crystal & symmetry & method & result \\
\hline
Sr3PbCl8 & I4/mmm & r²SCAN+rVV10 & nearest neighbours (Pb–Cl) 3.01 Å; nearest neighbours (Sr–Cl) 3.01 Å \\
Rb$_{3}$Ce$_{2}$HoS$_{6}$ & C2/m & r²SCAN+rVV10 & nearest neighbours (Ho–S) 2.76 Å; nearest neighbours (Ce–S) 2.87 Å; nearest neighbours (Rb–S) 3.30 Å \\
VMnGa$_{2}$ & P4/mmm & r2SCAN & nearest neighbours (Ga–Ga) 2.70 Å; nearest neighbours (V–Mn) 2.70 Å \\
TlPuS2 & R-3m & r²SCAN+rVV10 & nearest neighbours (Pu–S) 2.80 Å; nearest neighbours (Tl–S) 3.23 Å \\
KGe$_{2}$Te$_{4}$ & Cm & r²SCAN+rVV10 & nearest neighbours (Ge–Te) 2.54 Å; nearest neighbours (K–Te) 3.41 Å \\
TlPb$_{2}$PuBr$_{8}$ & P2/m & r²SCAN+U & nearest neighbours (Pu–Br) 2.88 Å; nearest neighbours (Pb–Br) 2.95 Å; nearest neighbours (Tl–Br) 3.25 Å \\
CuIn$_{2}$Se$_{3}$I & Cm & r²SCAN+rVV10 & nearest neighbours (Cu–Se) 2.38 Å; nearest neighbours (In–Se) 2.58 Å; nearest neighbours (Cu–I) 2.65 Å \\
Ni$_{8}$GaB$_{2}$ & C2/m & r2SCAN & nearest neighbours (Ni–B) 2.04 Å; nearest neighbours (Ni–Ga) 2.34 Å \\
Pt$_{8}$AuB$_{5}$ & C2/m & r2SCAN & nearest neighbours (Pt–B) 2.10 Å; nearest neighbours (Pt–Au) 2.76 Å \\
ScTaFeRu & P4mm & r2SCAN & nearest neighbours (Ta–Fe) 2.61 Å; nearest neighbours (Ta–Ru) 2.70 Å; nearest neighbours (Sc–Fe) 2.77 Å \\
BaAgScF$_{6}$ & P$\bar{3}$1c & r2SCAN & nearest neighbours (Sc–F) 2.02 Å; nearest neighbours (Ag–F) 2.45 Å; nearest neighbours (Ba–F) 2.62 Å \\
Tl$_{2}$PbMgBr$_{6}$ & P2$_{1}$/c & r²SCAN+rVV10 & nearest neighbours (Mg–Br) 2.67 Å; nearest neighbours (Pb–Br) 2.99 Å; nearest neighbours (Tl–Br) 3.26 Å \\
Zr$_{2}$TiNb & Fm$\bar{3}$m & r2SCAN & nearest neighbours (Zr–Nb) 3.00 Å; nearest neighbours (Zr–Ti) 3.00 Å \\
Ir$_{2}$Zn$_{6}$Ga & C2/m & r2SCAN & nearest neighbours (Zn–Zn) 2.52 Å; nearest neighbours (Ir–Ga) 2.53 Å \\
CuCdCl4 & C2/c & r²SCAN+rVV10 & nearest neighbours (Cu–Cl) 2.28 Å; nearest neighbours (Cd–Cl) 2.56 Å \\
C$_{3}$H$_{6}$N$_{4}$O$_{3}$ & C2/c & r²SCAN+rVV10 & nearest neighbours (H–N) 1.01 Å; nearest neighbours (C–O) 1.23 Å \\
Ni7Zn6Ge2 & Fd-3m & r2SCAN & nearest neighbours (Ni–Zn) 2.45 Å; nearest neighbours (Ni–Ge) 2.46 Å \\
ScTa$_{6}$C$_{3}$S$_{6}$ & C2/m & r2SCAN & nearest neighbours (Ta–C) 2.22 Å; nearest neighbours (Ta–S) 2.53 Å; nearest neighbours (Sc–S) 2.55 Å \\
MgZrAg & P4/nmm & r2SCAN & nearest neighbours (Mg–Ag) 2.83 Å; nearest neighbours (Zr–Ag) 3.01 Å \\
Ba$_{2}$PbYCu$_{3}$O$_{7}$ & Cm & r2SCAN & nearest neighbours (Cu–O) 1.79 Å; nearest neighbours (Pb–O) 2.17 Å; nearest neighbours (Y–O) 2.39 Å; nearest neighbours (Ba–O) 2.67 Å \\
Na$_{4}$FeI$_{6}$F & F$\bar{4}$3m & r²SCAN+U+rVV10 & nearest neighbours (Na–F) 2.18 Å; nearest neighbours (Fe–I) 2.80 Å \\
AuCrSnS3 & Cmcm & r2SCAN & nearest neighbours (Au–S) 2.35 Å; nearest neighbours (Cr–S) 2.43 Å; nearest neighbours (Sn–S) 2.62 Å \\
CaRh$_{2}$Ga$_{2}$ & P4/nmm & r2SCAN & nearest neighbours (Rh–Ga) 2.46 Å; nearest neighbours (Ca–Rh) 3.16 Å \\
C13H22O & P-1 & r²SCAN+rVV10 & nearest neighbours (C–H) 1.09 Å; nearest neighbours (C–O) 1.22 Å; nearest neighbours (C–C) 1.44 Å \\